At the r2SCAN level, Li2ThN2 [#164] shows a B0 of 120 GPa. At the r2SCAN level, YTcI [#166] shows a B0 of 30 GPa.